Simulation summary

[r²SCAN+rVV10] Cd1 Mg3 Te4 (No. 215), Ru_Cd center, chemically ordered alloy: Q_Bader(Ru), q = +2 = 0.17 e, Q_Bader(Ru), q = +1 = 0.22 e, Q_Bader(Ru), q = 0 = 0.41 e, Q_Bader(Ru), q = -1 = 0.16 e